Ru₃Co₃Ni₂ (Immm) by TASK => net magnetic moment μ 1.14 Bohr magnetons per atom
VPt₇ (Fm-3m) by r2SCAN (remark: doubtful) => net magnetic moment μ 0.21 Bohr magnetons per atom
PtCo₃Al₄ (Im-3m) by HSE06 => net magnetic moment μ 0.45 Bohr magnetons per atom
CoPd4In3 (P2/m), +1.6% biaxial strain in the (001) plane, other dimensions held by HSE06 => net magnetic moment μ 0.00 Bohr magnetons per atom
Ag₃RuF₇ (Cm) by LDA => net magnetic moment μ 0.18 Bohr magnetons per atom
InMnVCl₆ (P312) by mBEEF => net magnetic moment μ 0.78 Bohr magnetons per atom
CoRuAgCu (Pmm2) by r²SCAN+rVV10 => net magnetic moment μ 0.77 Bohr magnetons per atom
Mo₃VTe₈ (Pmm2) by r2SCAN => net magnetic moment μ 0.07 Bohr magnetons per atom
BaV₂SnO₆ (P4/mmm) by r²SCAN-L => net magnetic moment μ 0.20 Bohr magnetons per atom
PtNi₇ (P-6m2), under uniaxial strain of +1.5% in the [11-20] direction, other dimensions fixed by r2SCAN => net magnetic moment μ 0.68 Bohr magnetons per atom
Co₂Pd₂Cu₃ (Imm2), constrained to the Co₂Pd₂Ni₃ lattice by HSE06 => net magnetic moment μ 0.70 Bohr magnetons per atom
Sc₂MnTeO₈ (Cmmm), collinear AFM, moments changing sign from one (010) plane to the next by HSE06 => net magnetic moment μ 0.00 Bohr magnetons per atom